DFT results

compound & symmetry & system & functional & remark & eQV_zz/h (⁶⁷Zn) [MHz] & Voronoi spin population of the atom [electrons] \\
\hline
wurtzite ZnO & P63mc & Al on Zn's site next to a vacancy of Zn, charge 0, spin 1/2, about C1 symmetry, nucleus: Zn with 4 O at 1.93 to 2.01 Å, 2.01 Å from the atom with the most spin & r²SCAN on HSE06 geometries & - & 11.4 & 0.014 \\
InGaZnO4 & P2/m & W on In's site next to a vacancy of Zn, Ga and Zn ordered in rows, charge +2, spin 1/2, on the In site with 6 O at a mean 2.19 Å, about C1 symmetry, nucleus: Zn with 4 O at 1.97 to 2.00 Å, 2.0 Å from the atom with the most spin & PBEsol on HSE06 geometries & not fully relaxed & 9.41 & 0.013 \\